Simulation summary

Calculations on the indium–bismuth neutral-atom pair in isolation (lowest-lying state found, unrestricted orbitals) with scalar-relativistic MP2 (remark: unlike r2SCAN's) yield a N↑ − N↓ at 2.2 Å separation of 0.00.
Calculations on the scandium–bismuth neutral-atom pair in isolation (lowest-lying state found, unrestricted orbitals) with scalar-relativistic r2SCAN yield a N↑ − N↓ at 0.3 Å separation of 0.00, a N↑ − N↓ at 0.35 Å separation of 0.00, a N↑ − N↓ at 0.4 Å separation of 0.00, a N↑ − N↓ at 0.45 Å separation of 0.00, a N↑ − N↓ at 0.5 Å separation of 0.00 and a N↑ − N↓ at 0.6 Å separation of 2.
Calculations on the beryllium–rubidium neutral-atom pair in isolation (lowest-lying state found, unrestricted orbitals) with scalar-relativistic r2SCAN yield a N↑ − N↓ at 1.4 Å separation of 3, a N↑ − N↓ at 1.5 Å separation of 3, a N↑ − N↓ at 1.6 Å separation of 3, a N↑ − N↓ at 1.8 Å separation of 3, a N↑ − N↓ at 2 Å separation of 1 and a N↑ − N↓ at 2.2 Å separation of 1.
Calculations on the oxygen–neon neutral-atom pair in isolation (lowest-lying state found, unrestricted orbitals) with scalar-relativistic PBE0 (remark: unlike r2SCAN's) yield a N↑ − N↓ at 0.45 Å separation of 2 and a N↑ − N↓ at 0.6 Å separation of 2.
With scalar-relativistic MP2, we obtain for the zirconium–silver neutral-atom pair in isolation (lowest-lying state found, unrestricted orbitals) (remark: unlike r2SCAN's) a N↑ − N↓ at 0.4 Å separation of 1, a N↑ − N↓ at 0.45 Å separation of 3 and a N↑ − N↓ at 0.5 Å separation of 5.
With scalar-relativistic r2SCAN, we obtain for the germanium–tungsten neutral-atom pair in isolation (lowest-lying state found, unrestricted orbitals) (remark: spin-contaminated, so the true ground state's may differ) a N↑ − N↓ at 1.3 Å separation of 2.
With scalar-relativistic r2SCAN, we obtain for the phosphorus–barium neutral-atom pair in isolation (lowest-lying state found, unrestricted orbitals) a N↑ − N↓ at 1.4 Å separation of 1, a N↑ − N↓ at 1.5 Å separation of 1, a N↑ − N↓ at 1.6 Å separation of 1, a N↑ − N↓ at 1.8 Å separation of 1, a N↑ − N↓ at 2 Å separation of 1 and a N↑ − N↓ at 2.2 Å separation of 1.
Calculations on the zinc–strontium neutral-atom pair in isolation (lowest-lying state found, unrestricted orbitals) with scalar-relativistic r2SCAN yield a N↑ − N↓ at 2 Å separation of 2, a N↑ − N↓ at 2.2 Å separation of 2, a N↑ − N↓ at 2.4 Å separation of 2, a N↑ − N↓ at 2.6 Å separation of 2, a N↑ − N↓ at 2.8 Å separation of 0.00 and a N↑ − N↓ at 3 Å separation of 0.00.
Calculations on the potassium–zirconium neutral-atom pair in isolation (lowest-lying state found, unrestricted orbitals) with scalar-relativistic LDA (remark: unlike r2SCAN's) yield a N↑ − N↓ at 0.8 Å separation of 1 and a N↑ − N↓ at 1.2 Å separation of 3.
With scalar-relativistic r2SCAN, we obtain for the argon–selenium neutral-atom pair in isolation (lowest-lying state found, unrestricted orbitals) a N↑ − N↓ at 3 Å separation of 2 and a N↑ − N↓ at 3.25 Å separation of 2.
Calculations on the scandium–zirconium neutral-atom pair in isolation (lowest-lying state found, unrestricted orbitals) with scalar-relativistic LDA (remark: unlike r2SCAN's) yield a N↑ − N↓ at 2.2 Å separation of 1.
Calculations on an isolated pair of neutral Ti and Kr atoms (lowest electronic state found, spin-unrestricted) with scalar-relativistic r2SCAN yield a N↑ − N↓ at 0.25 Å separation of 2, a N↑ − N↓ at 0.3 Å separation of 2, a N↑ − N↓ at 0.35 Å separation of 2, a N↑ − N↓ at 0.4 Å separation of 0.00, a N↑ − N↓ at 0.45 Å separation of 0.00 and a N↑ − N↓ at 0.5 Å separation of 0.00.
With scalar-relativistic ωB97M-V, we obtain for an isolated pair of neutral Ar and V atoms (lowest electronic state found, spin-unrestricted) (remark: unlike r2SCAN's) a N↑ − N↓ at 1.8 Å separation of 3, a N↑ − N↓ at 2 Å separation of 3, a N↑ − N↓ at 2.2 Å separation of 3, a N↑ − N↓ at 2.4 Å separation of 3, a N↑ − N↓ at 2.6 Å separation of 3 and a N↑ − N↓ at 2.8 Å separation of 3.
Calculations on the tellurium–hafnium neutral-atom pair in isolation (lowest-lying state found, unrestricted orbitals) with scalar-relativistic Hartree-Fock (remark: unlike r2SCAN's) yield a N↑ − N↓ at 0.4 Å separation of 4, a N↑ − N↓ at 0.5 Å separation of 2, a N↑ − N↓ at 1 Å separation of 2, a N↑ − N↓ at 1.2 Å separation of 4 and a N↑ − N↓ at 1.5 Å separation of 4.
Calculations on an isolated pair of neutral As and I atoms (lowest electronic state found, spin-unrestricted) with scalar-relativistic r2SCAN yield a N↑ − N↓ at 0.9 Å separation of 2, a N↑ − N↓ at 1 Å separation of 2, a N↑ − N↓ at 1.1 Å separation of 2, a N↑ − N↓ at 1.2 Å separation of 2, a N↑ − N↓ at 1.3 Å separation of 2 and a N↑ − N↓ at 1.4 Å separation of 2.
With scalar-relativistic MP2, we obtain for the silicon–cobalt neutral-atom pair in isolation (lowest-lying state found, unrestricted orbitals) (remark: less sure, as one determinant describes the pair poorly; unlike r2SCAN's) a N↑ − N↓ at 1.8 Å separation of 3 and a N↑ − N↓ at 2 Å separation of 3.
With scalar-relativistic MP2, we obtain for the germanium–rubidium neutral-atom pair in isolation (lowest-lying state found, unrestricted orbitals) (remark: unlike r2SCAN's) a N↑ − N↓ at 0.5 Å separation of 1 and a N↑ − N↓ at 0.7 Å separation of 1.
With scalar-relativistic ωB97M-V, we obtain for the lutetium–platinum neutral-atom pair in isolation (lowest-lying state found, unrestricted orbitals) (remark: unlike r2SCAN's) a N↑ − N↓ at 0.6 Å separation of 3 and a N↑ − N↓ at 0.9 Å separation of 1.
Calculations on the phosphorus–zirconium neutral-atom pair in isolation (lowest-lying state found, unrestricted orbitals) with scalar-relativistic PBE0 (remark: unlike r2SCAN's) yield a N↑ − N↓ at 1 Å separation of 1 and a N↑ − N↓ at 1.5 Å separation of 1.
With scalar-relativistic LDA, we obtain for the bromine–thallium neutral-atom pair in isolation (lowest-lying state found, unrestricted orbitals) (remark: unlike r2SCAN's) a N↑ − N↓ at 0.45 Å separation of 2, a N↑ − N↓ at 0.5 Å separation of 2, a N↑ − N↓ at 0.6 Å separation of 0.00 and a N↑ − N↓ at 0.7 Å separation of 0.00.
Calculations on the scandium–bromine neutral-atom pair in isolation (lowest-lying state found, unrestricted orbitals) with scalar-relativistic ωB97M-V (remark: unlike r2SCAN's) yield a N↑ − N↓ at 1.1 Å separation of 2, a N↑ − N↓ at 1.2 Å separation of 2, a N↑ − N↓ at 1.3 Å separation of 0.00, a N↑ − N↓ at 2 Å separation of 0.00 and a N↑ − N↓ at 2.2 Å separation of 0.00.
With scalar-relativistic MP2, we obtain for the scandium–rhenium neutral-atom pair in isolation (lowest-lying state found, unrestricted orbitals) (remark: less sure, as one determinant describes the pair poorly; unlike r2SCAN's) a N↑ − N↓ at 1.8 Å separation of 0.00.
With scalar-relativistic LDA, we obtain for the beryllium–mercury neutral-atom pair in isolation (lowest-lying state found, unrestricted orbitals) (remark: unlike r2SCAN's) a N↑ − N↓ at 1.2 Å separation of 0.00, a N↑ − N↓ at 1.3 Å separation of 0.00, a N↑ − N↓ at 1.4 Å separation of 0.00 and a N↑ − N↓ at 1.5 Å separation of 0.00.
Calculations on the rhodium–mercury neutral-atom pair in isolation (lowest-lying state found, unrestricted orbitals) with scalar-relativistic Hartree-Fock (remark: unlike r2SCAN's) yield a N↑ − N↓ at 0.45 Å separation of 3, a N↑ − N↓ at 1.2 Å separation of 5, a N↑ − N↓ at 2 Å separation of 3, a N↑ − N↓ at 2.2 Å separation of 3 and a N↑ − N↓ at 2.4 Å separation of 3.
Calculations on the boron–yttrium neutral-atom pair in isolation (lowest-lying state found, unrestricted orbitals) with scalar-relativistic ωB97M-V (remark: unlike r2SCAN's) yield a N↑ − N↓ at 0.35 Å separation of 0.00 and a N↑ − N↓ at 1.8 Å separation of 0.00.
Calculations on the neon–silver neutral-atom pair in isolation (lowest-lying state found, unrestricted orbitals) with scalar-relativistic r2SCAN yield a N↑ − N↓ at 0.5 Å separation of 1, a N↑ − N↓ at 0.6 Å separation of 1, a N↑ − N↓ at 0.7 Å separation of 1, a N↑ − N↓ at 0.8 Å separation of 1, a N↑ − N↓ at 0.9 Å separation of 1 and a N↑ − N↓ at 1 Å separation of 1.
With scalar-relativistic r2SCAN, we obtain for the gallium–mercury neutral-atom pair in isolation (lowest-lying state found, unrestricted orbitals) a N↑ − N↓ at 2.4 Å separation of 1 and a N↑ − N↓ at 2.6 Å separation of 1.
With scalar-relativistic MP2, we obtain for an isolated pair of neutral K and Re atoms (lowest electronic state found, spin-unrestricted) (remark: less sure, as one determinant describes the pair poorly; unlike r2SCAN's) a N↑ − N↓ at 2.6 Å separation of 6 and a N↑ − N↓ at 2.8 Å separation of 6.
Calculations on an isolated pair of neutral Be and Xe atoms (lowest electronic state found, spin-unrestricted) with scalar-relativistic Hartree-Fock (remark: unlike r2SCAN's) yield a N↑ − N↓ at 0.4 Å separation of 0.00, a N↑ − N↓ at 0.45 Å separation of 0.00, a N↑ − N↓ at 1.2 Å separation of 2, a N↑ − N↓ at 1.3 Å separation of 2, a N↑ − N↓ at 1.4 Å separation of 2 and a N↑ − N↓ at 1.5 Å separation of 2.
Calculations on an isolated pair of neutral S and Ca atoms (lowest electronic state found, spin-unrestricted) with scalar-relativistic r2SCAN yield a N↑ − N↓ at 1.8 Å separation of 0.00 and a N↑ − N↓ at 2 Å separation of 0.00.
With scalar-relativistic r2SCAN, we obtain for an isolated pair of neutral Sb and Os atoms (lowest electronic state found, spin-unrestricted) a N↑ − N↓ at 1.8 Å separation of 1 and a N↑ − N↓ at 2 Å separation of 1.
With scalar-relativistic r2SCAN, we obtain for the cobalt–tantalum neutral-atom pair in isolation (lowest-lying state found, unrestricted orbitals) a N↑ − N↓ at 0.7 Å separation of 4, a N↑ − N↓ at 0.8 Å separation of 2, a N↑ − N↓ at 0.9 Å separation of 2, a N↑ − N↓ at 1.3 Å separation of 2, a N↑ − N↓ at 1.4 Å separation of 2 and a N↑ − N↓ at 1.5 Å separation of 2.